Simulation summary

According to r2SCAN, La2Cu4ZnGe3 (P-4m2) has a reflectivity for light of wavelength 450 nm of 46 %, a reflectivity for light of wavelength 550 nm of 45 %, a reflectivity for light of wavelength 633 nm of 49 % and a reflectivity for light of wavelength 650 nm of 50 %.
At the r2SCAN+rVV10 level, Sb2As (C2/m) shows a reflectivity for light of wavelength 450 nm of 86 %, a reflectivity for light of wavelength 550 nm of 85 %, a reflectivity for light of wavelength 633 nm of 85 % and a reflectivity for light of wavelength 650 nm of 85 %.
According to r2SCAN, BaPdIn3 (Cmcm) has a reflectivity for light of wavelength 450 nm of 46 %, a reflectivity for light of wavelength 550 nm of 55 %, a reflectivity for light of wavelength 633 nm of 63 % and a reflectivity for light of wavelength 650 nm of 63 %.
According to r2SCAN, ZrVRu2 (Fm-3m) has a reflectivity for light of wavelength 450 nm of 61 %, a reflectivity for light of wavelength 550 nm of 60 %, a reflectivity for light of wavelength 633 nm of 59 % and a reflectivity for light of wavelength 650 nm of 59 %.
According to r2SCAN, YRh3In2 (P-3m1) has a reflectivity for light of wavelength 450 nm of 46 %, a reflectivity for light of wavelength 550 nm of 48 %, a reflectivity for light of wavelength 633 nm of 47 % and a reflectivity for light of wavelength 650 nm of 48 %.
According to r2SCAN+rVV10, EuSnP (P4/nmm) has a reflectivity for light of wavelength 450 nm of 37 %, a reflectivity for light of wavelength 550 nm of 38 %, a reflectivity for light of wavelength 633 nm of 42 % and a reflectivity for light of wavelength 650 nm of 44 %.
At the r2SCAN level, Ta5W4Mn (P4/mmm) shows a reflectivity for light of wavelength 450 nm of 50 %, a reflectivity for light of wavelength 550 nm of 51 %, a reflectivity for light of wavelength 633 nm of 53 % and a reflectivity for light of wavelength 650 nm of 54 %.
According to r2SCAN, PdAs2 (Pnnm) has a reflectivity for light of wavelength 450 nm of 59 %, a reflectivity for light of wavelength 550 nm of 54 %, a reflectivity for light of wavelength 633 nm of 55 % and a reflectivity for light of wavelength 650 nm of 55 %.
According to r2SCAN, Ca2Pt3ZnAl4 (P-4m2) has a reflectivity for light of wavelength 450 nm of 63 %, a reflectivity for light of wavelength 550 nm of 72 %, a reflectivity for light of wavelength 633 nm of 72 % and a reflectivity for light of wavelength 650 nm of 72 %.
At the r2SCAN level, Mg4Pd15Cu (P4/mmm) shows a reflectivity for light of wavelength 450 nm of 61 %, a reflectivity for light of wavelength 550 nm of 60 %, a reflectivity for light of wavelength 633 nm of 62 % and a reflectivity for light of wavelength 650 nm of 63 %.
According to r2SCAN+rVV10, CaAgSn2Se4 (P2/m) has a reflectivity for light of wavelength 450 nm of 38 %, a reflectivity for light of wavelength 550 nm of 34 %, a reflectivity for light of wavelength 633 nm of 32 % and a reflectivity for light of wavelength 650 nm of 31 %.
According to r2SCAN+rVV10, Ba4InI2Br (P2/m) has a reflectivity for light of wavelength 450 nm of 18 %, a reflectivity for light of wavelength 550 nm of 24 %, a reflectivity for light of wavelength 633 nm of 25 % and a reflectivity for light of wavelength 650 nm of 27 %.
At the r2SCAN level, Fe2CuGe2 (Pmma) shows a reflectivity for light of wavelength 450 nm of 54 %, a reflectivity for light of wavelength 550 nm of 54 %, a reflectivity for light of wavelength 633 nm of 51 % and a reflectivity for light of wavelength 650 nm of 51 %.
At the r2SCAN level, CoNi6Sn (P-6m2) shows a reflectivity for light of wavelength 450 nm of 60 %, a reflectivity for light of wavelength 550 nm of 67 %, a reflectivity for light of wavelength 633 nm of 68 % and a reflectivity for light of wavelength 650 nm of 68 %.
At the r2SCAN level, CaCuIn4 (Cmcm) shows a reflectivity for light of wavelength 450 nm of 71 %, a reflectivity for light of wavelength 550 nm of 72 %, a reflectivity for light of wavelength 633 nm of 74 % and a reflectivity for light of wavelength 650 nm of 74 %.
At the r2SCAN+rVV10 level, BaScBi (I4/mmm) shows a reflectivity for light of wavelength 450 nm of 37 %, a reflectivity for light of wavelength 550 nm of 38 %, a reflectivity for light of wavelength 633 nm of 37 % and a reflectivity for light of wavelength 650 nm of 35 %.
At the r2SCAN+rVV10 level, Ba2RhCuSb2 (P-6m2) shows a reflectivity for light of wavelength 450 nm of 33 %, a reflectivity for light of wavelength 550 nm of 36 %, a reflectivity for light of wavelength 633 nm of 40 % and a reflectivity for light of wavelength 650 nm of 42 %.
At the r2SCAN level, Ba2ZnIn4Ga3 (P-4m2) shows a reflectivity for light of wavelength 450 nm of 63 %, a reflectivity for light of wavelength 550 nm of 59 %, a reflectivity for light of wavelength 633 nm of 58 % and a reflectivity for light of wavelength 650 nm of 59 %.
At the r2SCAN level, RhPtZn6 (Fmmm) shows a reflectivity for light of wavelength 450 nm of 57 %, a reflectivity for light of wavelength 550 nm of 63 %, a reflectivity for light of wavelength 633 nm of 69 % and a reflectivity for light of wavelength 650 nm of 70 %.
According to r2SCAN, HfZr2N (Cmc2_1) has a reflectivity for light of wavelength 450 nm of 50 %, a reflectivity for light of wavelength 550 nm of 55 %, a reflectivity for light of wavelength 633 nm of 53 % and a reflectivity for light of wavelength 650 nm of 53 %.
According to r2SCAN, CaPtP (I41md) has a reflectivity for light of wavelength 450 nm of 37 %, a reflectivity for light of wavelength 550 nm of 43 %, a reflectivity for light of wavelength 633 nm of 47 % and a reflectivity for light of wavelength 650 nm of 49 %.
According to r2SCAN, CaIn2Ge2 (P-3m1) has a reflectivity for light of wavelength 450 nm of 62 %, a reflectivity for light of wavelength 550 nm of 54 %, a reflectivity for light of wavelength 633 nm of 52 % and a reflectivity for light of wavelength 650 nm of 52 %.
At the r2SCAN level, CaPdCd2 (Pnma) shows a reflectivity for light of wavelength 450 nm of 49 %, a reflectivity for light of wavelength 550 nm of 63 %, a reflectivity for light of wavelength 633 nm of 69 % and a reflectivity for light of wavelength 650 nm of 69 %.
According to r2SCAN, CoNi3 (I4/mmm) has a reflectivity for light of wavelength 450 nm of 68 %, a reflectivity for light of wavelength 550 nm of 66 %, a reflectivity for light of wavelength 633 nm of 67 % and a reflectivity for light of wavelength 650 nm of 67 %.